When t-phase (P42/nmc) ZrO₂ containing 12.5 at.% Al on a cation basis and compensating V_O on 3.12% of the O sites, with Al successively filling adjacent cation planes parallel to (001) of the polar phase (fully relaxed Zr₂₈Al₄O₆₂ supercell) is calculated with r2SCAN+rVV10, the mass per unit volume is 5.739 g/cm³.
We ran r²SCAN on a Zn atom (neighbours O at 1.88, 1.88 and 1.90 Å; nearest metal Zn at 2.80 Å; 1.69 Å from the defect) at an O vacancy with one H 4.0 Å away (charge 0; as H on metal; the missing O was bonded to 1 Ga and 3 Zn; the metals nearest to the vacant site are Zn at 1.6 Å, Zn at 1.7 Å, Zn at 1.8 Å, Zn at 3.5 Å and Zn at 3.5 Å) in In-Ga-Zn oxide (amorphous, 1:3:6 metal atomic ratio) (remark: a learned potential made the glass; this form is never the stable one in HSE06) and found that its s-orbital spin population in the atom's PAW sphere is -0.003 electrons, its p component of the local spin magnetization in the PAW sphere is 0.006 electrons and its local d spin magnetization in the PAW sphere is 0.015 electrons.
When Zn4 cluster on defective freestanding 1L-MoS₂, with 1 of every 16 top-face S atoms missing (lowest-energy geometry found, no chemical reaction with the support) is calculated with r2SCAN+rVV10 (remark: this method missed its lab check), the per-atom energy with the bulk metal as zero is 0.73 eV and the average energy per atom needed to remove all atoms of the cluster from the surface to vacuum as free atoms is 0.95 eV.
We ran PBEsol ΔSCF on r2SCAN+rVV10 geometries on an N atom (bonded to 2 C and Zr; one of 2 alike) of intact adsorbed Zr(NMe2)4 on bare monoclinic ZrO2(-111) (coverage 0.75 per nm²) (remark: not checked against measurements; at best metastable, as a reacted form is lower) and found that its ΔEb(N 1s) vs. gas-phase Zr[N(CH3)2]4 (N bonded to 2 C and Zr) is -0.50 eV.
When the reaction Ge-Se + HCl → Ge-Cl + H-Se of one molecule with one Ge-Se bond in amorphous GeSe2 (at one 2.5 Å bond picked for a low transition state, with the attacked Ge bonded to 3 Se, and the leaving Se to 2 Ge at an angle of 93° to the bond) is calculated with r2SCAN on r2SCAN+rVV10 geometries (remark: not checked against measurements; a learned potential made the glass), the pre-reactive complex energy relative to the separated reactants (free molecule and empty glass) is -0.18 eV.
We ran LDA on polar orthorhombic (Pca21) Hf0.25Zr0.75O2 with Ca on 6.25% of the cation sites and compensating vacancies on 3.12% of the O sites (stress-free, one quasi-random Zr23Hf7Ca2O62 cell, uniform polarization reversal with the polar and spacer layers swapping roles) (remark: not checked against measurements) and found that its polarization reversal barrier is 46.9 meV per formula unit, its ΔE between final and initial polarization states, E_final − E_initial, with dopants kept on their original sites is 44.8 meV per formula unit and its ferroelectric polarization Ps along c, half of the total reversal 2P_s is 46.0 μC/cm².
When the dissociation of BH₂OC(CF₃)(CHC(CF₃)(O))* into hfac* and BH₂* on the Cu(111) surface (hfac: hexafluoroacetylacetonate) is calculated with optB88-vdW//rev-vdW-DF2 (remark: the same calculation in rev-vdW-DF2 missed its lab check; a lower, chelated state may have been missed), the forward activation barrier from the adsorbed reactant is 0.81 eV.
When Cl migration by the interstitial mechanism in Ni3Al (Pm-3m) is calculated with PBEsol + harmonic transition-state theory on rescaled r2SCAN geometries and vibrations (remark: not checked against measurements; run without spin, though r2SCAN would give the crystal moments; the small cell strains the interstitial, raising its energy; the small cell strains the saddle, raising its energy; most of the impurity would be trapped at vacancies, so a measured diffusivity would be lower), the base-10 logarithm of the diffusivity D (m²/s) at 100 °C is -24.5, the base-10 logarithm of the diffusivity D (m²/s) at 400 °C is -16.4, the base-10 logarithm of the diffusivity D (m²/s) at 800 °C is -12.7 and the log10 of the diffusion pre-exponential factor D0 (m²/s) at 400 °C is -6.4.
When Co at the Σ9 (221)[1-10] symmetric tilt grain boundary in fcc Rh (substituting for Rh, 4.62 solute atoms per nm²) is calculated with LDA + Landauer transport (remark: the same calculation in r2SCAN missed its lab check on pure metals' clean boundaries; the functionals differ widely on the added resistance; what a magnetic solute adds depends strongly on the functional; may not be converged), the specific resistance of the spin-up channel is 0.791 fΩ m² and the spin-down channel area-specific resistance is 0.870 fΩ m².
We ran r²SCAN on polar orthorhombic (Pca21) HfO₂ with Al on 6.25% of the cation sites and Ta on 6.25% of the cation sites ((001) film, 0% biaxial strain, Hf₂₈Al₂Ta₂O₆₄ SQS cell, homogeneous polarization switching with polar and spacer layers interchanged) (remark: not checked against measurements) and found that its polarization reversal barrier is 34.5 meV per formula unit, its ΔE between final and initial polarization states, E_final − E_initial, with dopants kept on their original sites is 9.1 meV per formula unit and its ferroelectric polarization Ps along c, half of the total reversal 2P_s is 45.9 μC/cm².
When an extra Ag atom in amorphous sp²-bonded BN (average of the lowest-energy sites of the cells) is calculated with PBEsol on r2SCAN geometries (remark: not checked against measurements; the glass is a bond-switching model; the guest binds to a flaw of the glass in some cells; charge or spin leaves the guest in some cells; a charge between them is left out, as it didn't stay on the guest), the ε(+1/-1) − Ev is 1.46 eV.
We ran r²SCAN on Ar at the Σ13 (431)[-111] symmetric tilt grain boundary in bcc Mo (one solute atom per 1.01 nm²) (remark: only its sign was checked against measurements) and found that its Rice-Wang ΔW_sep per solute, no solute migration to a better surface site after cleavage (< 0 embrittling) is -5.27 eV and its change in the Griffith work of interfacial separation due to the solute (solute left at the site where cleavage finds it) is -0.83 J m⁻².
When a Na_C center in C (Fd3̄m, #227) (charge -2, spin 1/2, about C3v symmetry, nucleus: C with 3 C at 1.46 Å and 1 Na at 1.91 Å, 3.15 Å from the atom with the most spin, mean of 3 alike) is calculated with r2SCAN on HSE06 geometries, the Voronoi spin population of the atom is 0.039 electrons.
When Cl on O's site in amorphous In-Zn oxide (In:Zn = 1:2) (at an O site originally bonded to Zn at 1.96 Å, Zn at 2.03 Å, In at 2.06 Å, In at 2.46 Å) is calculated with DD-PBE0 (remark: a learned potential made the glass; not checked against measurements; one site in one model; one of its charges may have a lower form; the ion has left its site, so it's more like an interstitial near a neutral vacancy; includes a lasting rearrangement of the glass), the Ec − ε(+1/-1) is -0.26 eV.
When an O atom (bonded to 4 In; to 3 In without the defect; 3.72 Å from the defect) at an O vacancy (charge +2; the missing O was bonded to 4 In; nearest metals In at 2.4 Å, In at 2.4 Å, In at 2.7 Å, In at 2.9 Å and Zn at 3.6 Å) in a-InZnO (In:Zn = 2:1) is calculated with HSE06 on r2SCAN geometries (remark: such values missed their lab check; a learned potential made the glass), the ¹⁷O C_Q is 2.28 MHz.
When the (Sc_Al–V_Al) defect complex in wurtzite AlN (charge 0, spin 3/2, about Cs symmetry, nucleus: N with 2 Al at 1.83 Å and 1 Sc at 2.00 Å, 3.23 Å from the atom with the most spin) is calculated with PBEsol on HSE06 geometries, the isotropic ¹⁴N hfcc is 7.96 MHz, the ¹⁴N dipolar HFCC A_dip (A∥ = A_iso + 2A_dip) is 6.52 MHz, the ¹⁴N nuclear quadrupole coupling constant is 3.52 MHz and the Voronoi spin population of the atom is 0.465 electrons.
When a Ga atom (neighbours O at 1.82, 1.83, 1.83 and 1.89 Å; nearest metal Ga at 3.31 Å; 2.41 Å from the defect) at interstitial H (charge +1; as a hydroxyl; nearest metals Ga at 2.4 Å, Ga at 2.5 Å, Ga at 3.2 Å, Ga at 3.2 Å and In at 3.5 Å) in In-Ga-Zn oxide (amorphous, 2:3:1 metal atomic ratio) is calculated with LAK on r2SCAN geometries (remark: such values missed their lab check; a learned potential made the glass; includes a lasting rearrangement of the glass), the nuclear quadrupole coupling constant C_Q of ⁷¹Ga is 11.7 MHz and the electric field gradient asymmetry parameter is 0.60.
When one triplet O2 molecule in CaMgSi₂O₆ with an amorphous structure (static, min.-energy site, 1 cell, d(center–nearest atom) = 2.03 Å in pristine glass, min. contact d(O···O) = 2.62 Å) is calculated with r2SCAN+rVV10 (remark: a learned potential made the glass; bonds of the glass change; the search can miss sites where the gas takes an electron or reacts), the net Bader charge on the molecule is -0.07 e, the spin population on the molecule normalised to that of the free molecule is 0.97, the guest molecule bond length is 1.230 Å, the maximum atomic displacement of the glass is 0.75 Å and the deformation energy of the glass is 0.26 eV.
When randomly placed Re atoms on W sites in W (Im-3m) (6.0 per 100 lattice sites) is calculated with PBEsol, the typical spacing from one rhenium atom to the closest other rhenium atom is 3.21 Å, the typical nearest-neighbor distance from Re to W is 2.71 Å and the typical spacing from one tungsten atom to the closest other tungsten atom is 2.71 Å.
We ran HSE06 on Ga_Si near the interface of the Si₃N₄-capped polar faces of GaN (5.6 Å inside the a-Si₃N₄ layer, measured from interface 1 with the Ga-face (0001) of GaN, site bonded to 4 N atoms) (remark: one site in one model; includes a wider rearrangement of the stack; involves a charge at which the stack's own anions bond to each other; its depth differs with its charge; this method missed its lab check) and found that its effective correlation energy U (negative for negative-U behavior), charge state 0 is -0.05 eV.
When the 102 O atoms in amorphous In-Ga-Zn oxide (In:Ga:Zn = 1:4:1) (defect-free, quenched sample 6) is calculated with HSE06 on r2SCAN geometries (remark: such values missed their lab check; a learned potential made the glass), the overall mean magnitude of the ¹⁷O NMR quadrupolar coupling C_Q is 5.05 MHz, the magnitude of the ¹⁷O quadrupole coupling constant C_Q averaged over the 86 atoms with 3 metal nearest neighbors is 5.36 MHz and the magnitude of the ¹⁷O quadrupole coupling constant C_Q averaged over the 14 atoms with 4 metal nearest neighbors is 3.06 MHz.
When the dangling orbital on indium coordinated by two P and one O in the vicinity of the interface that Al₂O₃ forms with the In-terminated (001) surface of InP (0.4 Å into the InP from interface 2, the lower cation-terminated (001) face of InP against Al2O3, total charge 0, reaction: In• + HCl → In-Cl + H) is calculated with HISS (remark: one path at one site in one model; the dangling bond's spin starts on another atom; may include a change elsewhere in the stack; not checked against measurements), the reaction energy at infinite separation of reactants and products is 0.68 eV.
When the reaction CH3CH(CH3)O* → CH3C(CH3)O* + H* on Si/Ti-terminated Ti5Si3(0001) is calculated with harmonic transition-state theory on rev-vdW-DF2 (remark: this method missed its lab check on barriers; the program warned about an electronic state; the barrier may be too low, as DFT didn't follow the whole path), the log10(k1/s⁻¹), forward step, T = 200 °C is 2.9, the log10(k1/s⁻¹), forward step, T = 300 °C is 4.5, the log10(k1/s⁻¹), forward step, T = 400 °C is 5.7 and the log10 of the reverse rate constant in s⁻¹ at 300 °C, per site at unit coverages is -0.7.
We ran LDA on rescaled PBEsol geometries on the densely packed step exposing a triangular microfacet (step B) on the (111) facet of Ni (Fm3̄m, #225) (no reconstruction, monolayer-high, from the (331) vicinal surface with 5.0 Å wide terraces) (remark: such dipoles came out smaller than the few measured ones) and found that its step dipole moment per repeat unit (positive when it reduces the work function) is 0.150 D.
We ran HSE06 on r2SCAN geometries on Cr on Si's site at the Si core of the basal 90° Shockley partial in SiC (P63mc) (4H polytype, Burgers vector 1/3⟨1-100⟩, line along ⟨11-20⟩, glide plane (0001), core structure: glide set, with the single-period reconstruction, one defect per 12.3 Å of line) (remark: the same calculation in r2SCAN missed its lab check in Si) and found that its defect–dislocation interaction energy, attraction counted as positive, Fermi energy 0.76 eV above the valence band edge is 1.54 eV and its defect–dislocation interaction energy, attraction counted as positive, Fermi energy 2.61 eV above the valence band edge is 1.65 eV.
When the reaction O-H* + SnMe(NMe2)3 → O-SnMe(NMe2)2* + HNMe2 (first ligand exchange) on hydroxylated α-Al2O3(0001), with 15.3 bridging OH per nm² (1.37 nm² cell) is calculated with RPBE//r2SCAN+rVV10 (remark: not checked against measurements), the binding energy of the reactant to the surface (negative if bound) is 0.45 eV, the E(separated products) − E(separated reactants) at the best site found is -0.08 eV and the relative energy of the adsorbed product state before desorption (separated reactants = 0) is 1.54 eV.
When Mn on the Cu site at the CSL interface between Al-terminated θ-CuAl₂(001) and Ta-terminated TaN(0001) in the WC structure (solute coverage 1 atom per 1.08 nm², 3:15 coincidence cell, 15° rotation, TaN strained 0.1% and -3.7%) is calculated with PBEsol (remark: the same calculation in r2SCAN missed its lab check; an idealized interface, with no sites tried inside the TaN; may depend strongly on the coverage; the conductor would break within itself first; the fracture surfaces are metastable), the Rice-Wang strengthening energy per solute atom (positive = strengthening, negative = embrittling), solute remaining on the CuAl₂ surface is -0.31 eV.
We ran RPBE//rev-vdW-DF2 on Al(C₂H₅)₂–aminoalkoxide bond scission, Al(C₂H₅)₂(dmap)* → Al(C₂H₅)₂* + dmap*, on the aluminum-terminated NiAl(100) surface (dmap: 1-dimethylamino-2-propoxide) and found that its forward activation barrier from the adsorbed reactant is 0.26 eV and its TS energy vs. gas-phase reactant is -0.16 eV.
We ran HSE06 on a Siᵢ center in zincblende CdTe (remark: the guest may have taken a host atom's site) and found that its d_min(Si–Te), q = +4 is 2.54 Å.
When the band of the Hf-O stretch of OH bonded to Hf (mixed with the Hf-O stretch of O bonded to Hf and Ti; Hf-O stretch of OH bonded to Hf and Ti; one mode per cell) at the reacting site after the step Hf-O-H* + TiCl4 → Hf-O-TiCl3* + HCl (earlier: HfCl4 binds at O-H and loses Cl as HCl, then H2O replaces the grafted group's Cl with OH, releasing HCl (three times)) on alpha-cristobalite SiO₂ (101) surface carrying 4.9 × 10¹⁴ single silanols/cm² (1.6 nm² per periodic cell) is calculated with r2SCAN+rVV10 (remark: the product may have lower forms), the average length of the stretching bonds is 1.957 Å and the longitudinal Cartesian force constant between the bonded atoms is 20.3 eV/Å².
We ran LAK on r2SCAN geometries on the O atom (of those within 4 Å) whose 1s level changes most at an O vacancy (charge +2) in amorphous In2O3 (remark: such values missed their lab check; a learned potential made the glass; some sites aren't minima in HSE06; some sites include a lasting rearrangement of the glass) and found that its average magnitude of C_Q = e²qQ/h for ¹⁷O across 29 sites is 3.53 MHz, its ¹⁷O C_Q magnitude (min of 29 sites) is 0.52 MHz, its highest absolute value of C_Q(¹⁷O) across 29 sites is 6.02 MHz, its 1σ dispersion in the magnitude of C_Q (e²qQ/h) for ¹⁷O over 29 sites is 1.50 MHz, its size of the quadrupole coupling C_Q of ¹⁷O, mean over the 17 sites where it's bonded to 3 In is 4.42 MHz and its size of the quadrupole coupling C_Q of ¹⁷O, mean over the 11 sites where it's bonded to 4 In is 2.27 MHz.
We ran PBEsol on SnBaO₃ (Pm3̄m, #221) (cubic perovskite phase, loaded in tension along [100] under uniaxial-stress conditions) (remark: not checked against measurements; in r2SCAN an instability sets in before the peak) and found that its engineering tensile strain at peak stress is 22.5 %.